crystal & symmetry & method & remark & result & expt. \\
\hline
Tm$_{2}$MgGe$_{2}$ & P4/mbm, No. 127 & DFT-r2SCAN & 4f moments left out & total magnetic moment per atom 0.00 μ_B/atom & - \\
W$_{2}$AlSi$_{3}$ & P4mm, No. 99 & the bands' velocities (r2SCAN, with PBEsol's spin-orbit correction) & - & plasma frequency (r2SCAN, with any SOC correction) 3.59 eV & - \\
Hf2Ti2C3 & C2/m & DFT-r2SCAN & - & mean atomic volume 13.1 Å³/atom & - \\
(010) SrCu$_{4}$Ag surface & Cmmm, No. 65 & DFT-r2SCAN & - & surface energy 0.94 J m-2 & - \\
CdAlSbTe & R3m & Boltzmann equation in r2SCAN & - & off-diagonal share of the lattice thermal conductivity at 300 K from r2SCAN Boltzmann transport 0.55 %; lattice thermal conductivity anisotropy ratio κ$_{max}$/κ$_{min}$ at 300 K (BTE, r2SCAN) 1.39; 300 K lattice thermal conductivity (LTC) in the lowest-κ direction from r2SCAN Boltzmann transport calculations 7.01 W/mK; mean phonon Γ/ω at 300 K (r2SCAN BTE) 0.86 %; average κ$_{L}$ (r2SCAN, 300 K) 8.8 W/mK & - \\
Ba2W2N5 & C2/m & Boltzmann equation in r2SCAN+rVV10 & - & off-diagonal share of the lattice thermal conductivity at 300 K from r2SCAN Boltzmann transport 9.18 %; mean phonon Γ/ω at 300 K (r2SCAN BTE) 3.25 % & - \\
(021) HfPt$_{3}$ surface & Pmmn, No. 59 & DFT-r2SCAN & - & workfunction 4.65 eV & - \\
ThBC & P4122 & DFT-r2SCAN & - & ρ$_{calc}$ 9.29 g/cc; decomposition energy (negative if stable) -24 meV per atom; energy of cohesion 7.16 eV/atom; electronic density of states at the Fermi level N(E$_{F}$) 0.33 per eV per atom & density 9.47 g/cm³ (from unit cell) \\
SrNi$_{4}$O$_{8}$ & R-3m, No. 166 & r2SCAN+U & - & lowest zone-centre optical mode frequency 93 1/cm & - \\
WMo$_{2}$NiB$_{3}$ & Cmcm, No. 63 & DFT (LDA) & - & ρ$_{calc}$ 11.12 g/cc; decomposition energy (negative if stable) 1 meV per atom; electronic density of states at the Fermi level N(E$_{F}$) 0.34 per eV per atom & - \\
Sr$_{2}$PtZn$_{3}$ & Cm, No. 8 & DFT-r2SCAN & - & K$_{0}$ 43 GPa & - \\
TiAg$_{3}$ & P4/nmm, No. 129 & DFT-r2SCAN & - & ρ$_{calc}$ 8.96 g/cc; decomposition energy (negative if stable) 2 meV per atom; energy of cohesion 3.35 eV/atom; electronic density of states at the Fermi level N(E$_{F}$) 0.32 per eV per atom & - \\
NaTlO2 & R-3m & DFT-r2SCAN & - & ρ$_{calc}$ 8.02 g/cc; decomposition energy (negative if stable) -151 meV per atom; energy of cohesion 3.42 eV/atom & - \\
Hf$_{3}$Zr$_{9}$O$_{4}$ & R32, No. 155 & DFT-r2SCAN & - & ρ$_{calc}$ 8.30 g/cc; decomposition energy (negative if stable) 4 meV per atom; energy of cohesion 6.61 eV/atom; electronic density of states at the Fermi level N(E$_{F}$) 0.35 per eV per atom & - \\
Dy2O2S & P-3m1 & r2SCANh & - & static dielectric constant ε$_{0}$ 12.6 & - \\
Ti$_{5}$CN$_{4}$ & R-3m, No. 166 & phonons alone in r2SCAN, at 300 K & - & electronic mean free path ℓ at T = 300 K calculated with r²SCAN 4.3 nm & - \\